rev-vdW-DF2//r2SCAN+rVV10 predicts that the reaction O-H* + Mn(EtCp)2 → O-Mn(EtCp)* + EtCpH (Mn(EtCp)2 = bis(ethylcyclopentadienyl)manganese) on amorphous SiO<sub>2</sub> surface with an OH density of 4.1 nm⁻² (surface cell area 1.45 nm²) (remark: not checked against measurements; one patch of a glass that a learned potential made; the slab has a lower form) has an energy required to desorb the gaseous product of 1.23 eV.